Crystal & Symmetry & Case & Theory & Remark & Result \\
\hline
wurtzite AlN & P63mc & Pt on Al's site, charge 0, spin 3/2, about C3v symmetry, nucleus: Al with 4 N at 1.89 to 1.91 Å, 5.02 Å from the atom with the most spin & PBEsol on HSE06 geometries & - & aluminum-27 nuclear quadrupole coupling eQV_zz/h 2.24 MHz; Voronoi spin population of the atom 0.005 electrons \\
Si & - & pair made of a substitutional C dopant and a substitutional Te dopant (CSi–TeSi), most favourable atomic arrangement for each defect charge & DD-r2SCAN & - & lowest principal value of the force dipole tensor at defect charge q = 0 (positive when it dilates the crystal) -11.0 eV; intermediate eigenvalue of the elastic dipole tensor in charge state 0 (positive for lattice expansion) -11.0 eV; largest principal value of the elastic dipole tensor in charge state 0 (positive for lattice expansion) 8.8 eV \\
ordered AlSb$_{0.5}$As$_{0.5}$ & #115 & N interstitial defect ($\mathrm{N_{i}}$), alloy with ordered site occupancies & DD-RSH-CAM & a lower state may be missing; this method missed its lab check & most positive stable charge 1 e; lowest thermodynamically stable charge state -3 e \\
H interstitial near the GeO$_2$–Ge(110) interface & - & 5.6 Å from interface 2 in a-GeO$_2$, bonded to 1 O for q = +1 and to 1 O for q = -1 & DFT-HSE06 & one site in one model; one charge is only metastable; its rebonding leaves an atom further out short of a bond; the H stays a proton, with its electrons on the stack's own atoms; this method missed its lab check & thermodynamic charge-state transition energy (+1/0) from the top of the germanium valence band 0.81 eV; thermodynamic transition level (+1/0), energy below the conduction band minimum of Ge -0.15 eV; (+1/0) charge transition level above the a-GeO$_2$ VBM 4.12 eV; trap level (+1/0) below E$_C$ of a-GeO$_2$ 1.07 eV \\
TaN & #189 & argon trapped by the tantalum vacancy, energetically preferred site on the tantalum sublattice, argon adjacent to 3 N and 1 Ta & DFT-r2SCAN & not checked against measurements; the small cell strains the interstitial, raising its energy; includes the vacancy's move to another kind of site & interstitial Ar–vacancy binding energy without zero-point correction (positive = attractive) 7.24 eV; E$_{bind}$(Ar_i–vacancy) incl. ZPE (attraction positive) 7.27 eV \\
CdTe & - & Sb-for-Cd substitution (SbCd) & DFT-HSE06 & a charge may not be stable; spin-orbit coupling matters here, and is left out & trap level E$_t$ − E$_v$ (+/2+) 0.05 eV; trap depth E$_c$ − E$_t$ (+/2+) 1.53 eV \\
AlF$_3$* on Al/Ru-terminated RuAl(110) & - & - & detailed balance with unit sticking on r2SCAN+rVV10//rev-vdW-DF2 & the same calculation in rev-vdW-DF2 missed its lab check on binding energies; the slab's lower magnetic state isn't used & log10 of the desorption rate constant in s⁻¹ at 200 °C -3.7; log10 of the desorption rate constant in s⁻¹ at 300 °C -0.2; log10 of the desorption rate constant in s⁻¹ at 400 °C 2.2 \\
the reactant complex of the gas-phase protolysis RuClF4 + HCl → RuCl2F3 + HF & - & quartet & r2SCAN-D4//ωB97X-D3(BJ) & not checked against measurements & 298 K enthalpy referenced to the isolated reactants -57.8 kJ/mol \\
CH$_3$CH$_2$O(ad) on a Mo(110) slab preloaded with 2.3 C5H4Et groups per nm² & - & A = 1.75 nm² & RPBE//rev-vdW-DF2 & the same calculation in rev-vdW-DF2 missed its lab check on clean surfaces & energy of formation from CH$_4$(g), H$_2$O(g) and H$_2$(g) 1.55 eV \\
GaP & - & Co-for-Ga substitution (CoGa), total magnetic moment 2 μB for q = 0 and 3 μB for q = -1 & DD-r2SCAN & depends on the cell's size; such values missed their lab check & energy released on relaxing charge state 0 from the equilibrium geometry of charge state -1 to its own 0.05 eV; Huang–Rhys factor for lattice relaxation after the charge-state change -1 → 0, evaluated in charge state 0 2.0; effective phonon energy ħΩ in charge state 0, along the 0/-1 configuration coordinate 19 meV; energy released on relaxing charge state -1 from the equilibrium geometry of charge state 0 to its own 0.06 eV; Huang–Rhys factor for lattice relaxation after the charge-state change 0 → -1, evaluated in charge state -1 2.2; effective phonon energy ħΩ in charge state -1, along the 0/-1 configuration coordinate 22 meV \\
alpha-Al$_2$O$_3$ & #167 & pair made of a C-for-Al substitution and a Zn-for-Al substitution (CAl–ZnAl), charge -1, spin 1/2, about C1 symmetry, nucleus: C with 3 O at 1.36 to 1.40 Å, part of the defect and with the most spin & DD-PBE0 on HSE06 geometries & - & isotropic ¹³C hyperfine coupling constant 391 MHz; axial component b of the carbon-13 hyperfine tensor (A∥ = a + 2b) 80.8 MHz; Voronoi spin population of the atom 0.683 electrons \\
CO$_2$* → CO* + O* on a CoAl(110) slab (Al/Co-terminated) with a preadsorbed CO coverage of 6.6 nm⁻² & - & A = 0.91 nm² & harmonic transition-state theory on r2SCAN+rVV10//rev-vdW-DF2 & the same calculation in rev-vdW-DF2 missed its lab check on clean surfaces' barriers; the energy of spin polarization is rev-vdW-DF2's; the layer rearranges into a higher form than its reference, and a lower one may exist; the slab's lower magnetic state isn't used & log10 of the backward rate constant in site⁻¹ s⁻¹ at 300 °C and unit coverages -2.6 \\
amorphous In-Zn oxide (In:Zn = 1:1) & - & H atom (of a hydroxyl; nearest O at 0.974 and 2.14 Å; its O has Zn at 2.04 Å (which has 4 O), Zn at 2.12 Å (4 O), In at 2.36 Å (5 O)) at interstitial H (charge -1; as a hydroxyl; nearest metals Zn at 2.3 Å, Zn at 2.5 Å, In at 2.8 Å, Zn at 3.3 Å and In at 3.3 Å) & DFT-r2SCAN & such values missed their lab check, which had only other elements; a learned potential made the glass; it may ionize in a larger cell; metals trap two of the electrons, and in HSE06 such forms are almost never as stable as charge +1 & nuclear quadrupole coupling constant C_Q of ²H 0.279 MHz; quadrupole asymmetry parameter η 0.05 \\
amorphous oxide of Ga and Zn in the atomic ratio 2:1 & - & O atom (bonded to 2 Ga and 1 Zn; 3.01 Å from the defect) at an O vacancy with one H 2.6 Å away (charge -1; as H on metal; the missing O was bonded to 3 Ga; the metals nearest to the vacant site are Ga at 1.4 Å, Ga at 1.6 Å, Ga at 2.2 Å, Ga at 3.4 Å and Zn at 3.4 Å) & DFT-r2SCAN & not checked against measurements; a learned potential made the glass; metals trap two of the electrons; without the cell's charged background, about 0.2 eV higher per unit of positive charge; with the core hole its sign may differ & initial-state O 1s core-level binding energy shift relative to the O average in the defect-free film -0.79 eV; initial-state chemical shift of the O 1s XPS binding energy from the same atom's defect-free value -0.27 eV \\
amorphous Ga$_2$O$_3$ & - & O atom (neighbours Ga at 1.86 Å (which has 4 O), Ga at 1.87 Å (4 O), Ga at 1.92 Å (4 O); 2.07 Å from the defect) at an O vacancy (charge +2; the missing O was bonded to 3 Ga; nearest metals Ga at 2.1 Å, Ga at 2.2 Å, Ga at 3.0 Å, Ga at 3.1 Å and Ga at 3.3 Å), broadening of 1 eV, energy axis shifted so the ZnO peak matches experiment & LAK with a full core hole on r2SCAN geometries & such values missed their lab check; a learned potential made the glass & onset energy of the oxygen K-edge NEXAFS spectrum at the 0.25 Mb level 532.85 eV; spectral centroid E$_c$ of the oxygen K-edge absorption in the range 528 to 548 eV 538.66 eV; energy of the 1st of 2 peaks in the oxygen K-edge X-ray absorption spectrum 533.9 eV; O K-edge NEXAFS peak energy (2nd peak out of 2) 536.9 eV \\
ordered Ga$_{0.75}$Al$_{0.25}$P & #215 & C-for-P substitution (CP), alloy with ordered site occupancies & DFT-HSE06 & not checked against measurements & most positive stable charge 0.00 e; lowest thermodynamically stable charge state -1 e \\
a bilayer of SnSSe (S-Sn-Se from the bottom) sliding from AbC AbC to AbC BcA stacking & - & sites lettered from the bottom, anions in capitals & DFT (LDA) & not checked against measurements & in-plane lattice parameter a constrained to the monolayer value 3.696 Å; change in the electrostatic potential offset (upper vacuum plateau minus lower) 97.3 mV; switchable 2D polarization (half the absolute change in out-of-plane dipole moment per unit area) 0.431 pC/m; barrier to interlayer sliding from the AbC AbC stacking order 41.26 meV per unit cell; sliding barrier per unit area out of AbC AbC stacking 3.488 meV Å⁻²; sliding energy barrier from AbC BcA stacking 6.23 meV per unit cell \\
Mo$_3$Si & #223 & Hf-for-Mo substitution (HfMo), chemical-potential range limited by precipitation of the pure elements or by vacancies forming spontaneously, without other compounds as competing phases & RPBE on r2SCAN geometries & not checked against measurements & dissolution energy of Hf from bulk Hf (Mo-rich) 0.00 eV; dissolution energy of Hf from bulk Hf (Si-rich) -0.41 eV \\
fluorinated (111)-oriented slab of bixbyite In$_2$O$_3$ with 3.4 × 10¹⁴ fluorine atoms per cm² & - & ligand transfer F* + Al(CH3)3 → CH3* + AlF(CH3)2, which hands CH3 to a top In atom (originally bonded to 3 O and 3 F; already with 2 CH3 in place of as many F; already 2.7 Å from its original site), cell area 1.78 nm² & ωB97M-V//r2SCAN+rVV10 & not checked against measurements; the reagent may bind far more strongly at the surface's O & adsorption energy before reaction (negative if bound) -1.92 eV \\
Sn_3 cluster on the bare TiSi$_2$(001) surface of the C54 phase & - & no chemical reaction with the support & RPBE & the same calculation in r2SCAN+rVV10 missed its lab check; rests on an intact structure that is metastable against reacting with the surface; the thin slab distorts; the surface is metastable, as it has a lower form & heaped or upright form energy, taken relative to the flat-lying form 1.88 eV \\
GaAs & - & pair made of a N-for-As substitution and a S-for-As substitution (NAs–SAs), charge +1, atom: Ga with 1 N at 2.03 Å, 2 As at 2.48 Å and 1 S at 2.62 Å, 2.0 Å from the defect & DFT-r2SCAN & - & ground-state q$_{Bader}$(Ga) 0.95 e; shift in the QTAIM atomic charge of Ga from its value in the defect-free crystal 0.28 e \\
the reaction HCOOH* → CHOH* + O* on Ru(10-15) precovered with 1.8 PhEt per nm² & - & 1.69 nm² cell, PhEt: ethylbenzene & harmonic transition-state theory on RPBE//rev-vdW-DF2 & - & log10 of the backward rate constant in site⁻¹ s⁻¹ at 300 °C and unit coverages -2.8 \\
3C-SiC(001)-2×1:H & - & reaction NH2(g) + H* → NH3(g) (abstraction by a radical) at a surface Si atom, surface supercell of 1.52 nm² & rev-vdW-DF2//r2SCAN+rVV10 & r2SCAN+rVV10 missed its lab check on barriers; a higher saddle may lie on the way; an electron probably moves on adsorption; other bonds change too; the surface has already gained unpaired spins & E$_a$ from the adsorbed state 1.76 eV \\
monoclinic HfO2 & P21/c & C on O's site next to Si on Hf's site, charge -1, spin 1/2, on the O site with 4 Hf at a mean 2.20 Å, about C1 symmetry, nucleus: O with 3 Hf at 2.06 to 2.11 Å, 2.56 Å from the atom with the most spin & DD-PBE0 on HSE06 geometries & this charge is never the stable one & isotropic part of the ¹⁷O hyperfine tensor -32.7 MHz; A$_{dip}$(¹⁷O) (A∥ = A$_{iso}$ + 2A_dip) -12.7 MHz; oxygen-17 quadrupole coupling constant (QCC) 1.58 MHz; Voronoi spin population of the atom 0.080 electrons \\